Simulation summary

## RhPt2B (space group Pmmn)
r2SCAN results
electron occupation of the 4d subshell per rhodium atom: 8.2
normalized first moment of the occupied Rh 4d projected density of states about EF: -2.79 eV
electron occupation of the 5d subshell per platinum atom: 8.9
normalized first moment of the occupied Pt 5d projected density of states about EF: -3.69 eV
electron occupation of the 2p subshell per boron atom: 2.4
normalized first moment of the occupied B 2p projected density of states about EF: -5.48 eV